1. elemental silicon-I, tellurium–selenium complex (Te$_{\mathrm{Si}}$–Se$_{\mathrm{Si}}$), S = 1/2 center, net charge +1, symmetry ~C3v: DD-PBE0 on HSE06 geometries (remark: probably depends on the cell's size; sensitive to the k-mesh) total net spin on selenium atoms 0.03 electrons, total net spin on silicon atoms 0.96 electrons, total net spin on tellurium atoms 0.01 electrons